[PBE] rutile manganese(II) fluoride (P4_2/mnm), neutral missing fluorine atom (v_F), supercell size: 24 atoms: net spin magnetization integrated over the cell = 1 μ_B, largest on-site spin moment = 4.577 μ_B
[PBE] spinel tin nitride (Fd-3m), neutral missing tin atom (v_Sn) (4-fold site), supercell size: 28 atoms (remark: doubtful: the moment doesn't fit the electron count, so bands are partly filled on this k-mesh): net spin magnetization integrated over the cell = 0.886 μ_B, largest on-site spin moment = 0.079 μ_B
[PBE] ferroelectric lithium tantalate, neutral missing tantalum atom (v_Ta), supercell size: 40 atoms: net spin magnetization integrated over the cell = 5 μ_B, largest on-site spin moment = 1.004 μ_B
[PBEsol] sodium sulphate (Na2SO4) (Cmcm), neutral missing sodium atom (v_Na) (4-fold site), supercell size: 28 atoms: net spin magnetization integrated over the cell = 0.976 μ_B, largest on-site spin moment = 0.075 μ_B
[r2SCAN] BaPCl (Cc), sulfur atom occupying a chlorine lattice site (S_Cl), -3% biaxial strain in the (001) plane (indexed on the ordered cell), 25% S doping (remark: doubtful: the moment doesn't fit the electron count, so bands are partly filled on this k-mesh): net spin magnetization integrated over the cell = 0.557 μ_B, largest on-site spin moment = 0.123 μ_B
[mBJ] Ag2KSbS4 (I-42m), cadmium atom occupying a silver lattice site (Cd_Ag), 1 out of 8 (remark: doubtful: the moment doesn't fit the electron count, so bands are partly filled on this k-mesh): net spin magnetization integrated over the cell = 0.748 μ_B, largest on-site spin moment = 0.033 μ_B
[LDA] GeSi5N8 (Pm), sulfur atom occupying a nitrogen lattice site (S_N) (site 3 of 8), 1 out of 16: net spin magnetization integrated over the cell = 1 μ_B, largest on-site spin moment = 0.339 μ_B
[PBE] GaInS2, neutral missing gallium atom (v_Ga) in a sheet, supercell size: 36 atoms (remark: doubtful): net spin magnetization integrated over the cell = 0.494 μ_B, largest on-site spin moment = 0.020 μ_B
[PBEsol] Sn2ZnMgO6 (R3), neutral missing tin atom (v_Sn) (site 1 of 2), supercell size: 40 atoms: net spin magnetization integrated over the cell = 4 μ_B, largest on-site spin moment = 0.471 μ_B
[r2SCAN] Al2InSc3N6 (P4mm), neutral nitrogen self-interstitial (N_i), supercell size: 48 atoms (remark: doubtful): net spin magnetization integrated over the cell = 0.111 μ_B, largest on-site spin moment = 0.018 μ_B
[r2SCAN] YSc3Al2N6 (P3m1), neutral Sc vacancy (site 2 of 3), 48-atom cell (remark: doubtful: the moment doesn't fit the electron count, so bands are partly filled on this k-mesh): net spin magnetization integrated over the cell = 1.871 μ_B, largest on-site spin moment = 0.193 μ_B
[revPBE] alpha-silicon nitride (P31c), carbon atom occupying a nitrogen lattice site (C_N) (site 4 of 4), 1 out of 16: net spin magnetization integrated over the cell = 1 μ_B, largest on-site spin moment = 0.730 μ_B